AlTaO₄ (C2/m, No. 12), neutral O vacancy defect, O-rich by r2SCAN → energy of formation 6.4 eV
LiInS₂ (R3̄m, No. 166), neutral S vacancy defect, S-rich by r²SCAN+rVV10 → energy of formation 3.0 eV
Ba2CdTe3 (Pnma), neutral Cd vacancy, Cd-rich by r²SCAN+rVV10 → energy of formation 2.3 eV
PbAs₂O₆ (P3̄1m, No. 162), neutral O vacancy defect, O-rich by r2SCAN → energy of formation 3.9 eV
LiZnP (F4̄3m, No. 216), neutral Zn vacancy defect, Zn-rich by r2SCAN → energy of formation 2.1 eV
BaAu₂ (P6/mmm, No. 191), neutral Au vacancy defect, Au-rich by r2SCAN → energy of formation 1.0 eV
Li₂Mn₃Si₃O₁₀ (C2/c, No. 15), neutral O vacancy defect, O-rich by r²SCANh → energy of formation 5.6 eV
LiHf₃N₄ (Pm3̄m, No. 221), neutral N vacancy defect, N-rich by r2SCAN → energy of formation 3.1 eV
Cs₄SrSn₃Se₉ (R3, No. 146), neutral Se vacancy defect, Se-rich by r2SCAN → energy of formation 1.4 eV
CaPd₂Cu₃ (P6/mmm, No. 191), neutral Ca vacancy defect, Ca-rich by r2SCAN → energy of formation 3.7 eV
FeCo₄Ni₇ (P1̄, No. 2), neutral Ni vacancy defect, Ni-rich by r2SCAN → energy of formation 1.6 eV
Ca₄Nb₂O₉ (P2₁/c, No. 14), neutral O vacancy defect, O-rich by HSE06 → energy of formation 6.2 eV
Ti₈O₂N₃ (C2/m, No. 12), neutral N vacancy defect, N-rich by r2SCAN → energy of formation 3.9 eV
KPrSiSe4 (P21), neutral Se vacancy, Se-rich by r2SCAN → energy of formation 2.5 eV
TiV₂O₄ (Fd3̄m, No. 227), neutral O vacancy defect, O-rich by r²SCAN+U → energy of formation 6.2 eV
ReOs₃ (P6₃/mmc, No. 194), neutral Os vacancy defect, Os-rich by r2SCAN → energy of formation 3.5 eV
AlWO₄ (C2/m, No. 12), neutral O vacancy defect, O-rich by r2SCAN → energy of formation 6.0 eV
Mg₃MnTe₄ (P4̄m2, No. 115), neutral Te vacancy defect, Te-rich by r²SCAN+rVV10 → energy of formation 3.9 eV
In₃CrO₆ (R3̄, No. 148), neutral O vacancy defect, O-rich by r2SCAN → energy of formation 4.6 eV
zincblende ZnTe, neutral Zn vacancy defect, Zn-rich by r2SCAN → energy of formation 2.6 eV
Sn₆SiO₈ (F4̄3m, No. 216), neutral Si vacancy defect, Si-rich by r2SCAN → energy of formation 9.4 eV
ordered InTe₀.₅Se₀.₅ (R3m, No. 160), neutral Se vacancy defect, Se-rich by r2SCAN → energy of formation 3.0 eV
HfZr₃N (Pmn2₁, No. 31), neutral N vacancy defect, N-rich by r2SCAN → energy of formation 4.3 eV
BaHf₄S₈ (R3̄m, No. 166), neutral S vacancy defect, S-rich by r²SCAN+rVV10 → energy of formation 4.5 eV